At the HSE level, SiPN3 in P21 shows a theoretical smallest direct gap of 5.88 eV and a theoretical band gap with SOC of 5.77 eV.